Computed values

[r²SCAN] Sr₃Pd₂As₄ (C2/m): shear modulus = 33.6 GPa, Young's modulus = 86.0 GPa, Poisson ratio = 0.28, density = 5.98 g/cm³, hydrostatic bulk modulus = 62.4 GPa, universal anisotropy index = 0.36
[r²SCAN] RuRh₃Pt₄ (C2/m): shear modulus = 120 GPa, Young's modulus = 316 GPa, Poisson ratio = 0.31, density = 17.1 g/cm³, hydrostatic bulk modulus = 284 GPa, universal anisotropy index = 0.27
[r²SCAN] Zr3TaC4 (Cmmm): shear modulus = 197 GPa, Young's modulus = 471 GPa, Poisson ratio = 0.19, density = 8.35 g/cm³, hydrostatic bulk modulus = 257 GPa, universal anisotropy index = 0.02
[r²SCAN+rVV10] BaSn₂Te₃ (P3̄m1): shear modulus = 23.8 GPa, Young's modulus = 59.7 GPa, Poisson ratio = 0.25, density = 5.89 g/cm³, hydrostatic bulk modulus = 40.4 GPa, universal anisotropy index = 2.6
[r²SCAN] BaLaPt8B2 (P6/mmm): shear modulus = 60.9 GPa, Young's modulus = 164 GPa, Poisson ratio = 0.34, density = 15.1 g/cm³, hydrostatic bulk modulus = 175 GPa, universal anisotropy index = 0.17
[r²SCAN] Nd₃TaO₇ (C222₁): shear modulus = 77.2 GPa, Young's modulus = 196 GPa, Poisson ratio = 0.27, density = 7.45 g/cm³, hydrostatic bulk modulus = 132 GPa, universal anisotropy index = 0.41
[r²SCAN] laffittite (AgHgAsS₃): shear modulus = 15.6 GPa, Young's modulus = 40.9 GPa, Poisson ratio = 0.31, density = 5.85 g/cm³, hydrostatic bulk modulus = 34.9 GPa, universal anisotropy index = 1.1 [measured: density 6.11 g/cm³ (laffittite)]
[r²SCAN] Ru₂TaSn (I4/mmm): shear modulus = 71.3 GPa, Young's modulus = 194 GPa, Poisson ratio = 0.36, density = 13 g/cm³, hydrostatic bulk modulus = 236 GPa, universal anisotropy index = 2.7
[r²SCAN] Y₈PtCu₂ (C2/m): shear modulus = 20.6 GPa, Young's modulus = 55.0 GPa, Poisson ratio = 0.33, density = 5.96 g/cm³, hydrostatic bulk modulus = 54.7 GPa, universal anisotropy index = 2.7
[r²SCAN+rVV10] SbNS (P2₁/c): shear modulus = 4.2 GPa, Young's modulus = 10.7 GPa, Poisson ratio = 0.28, density = 3.06 g/cm³, hydrostatic bulk modulus = 6.4 GPa, universal anisotropy index = 11
[r²SCAN] ScMgRhSn (F4̄3m): shear modulus = 37.2 GPa, Young's modulus = 100 GPa, Poisson ratio = 0.35, density = 6.81 g/cm³, hydrostatic bulk modulus = 113 GPa, universal anisotropy index = 6.3
[r²SCAN+rVV10] Ti₂Te₃ (R3̄): shear modulus = 40.6 GPa, Young's modulus = 96.7 GPa, Poisson ratio = 0.19, density = 6.32 g/cm³, hydrostatic bulk modulus = 52.2 GPa, universal anisotropy index = 0.43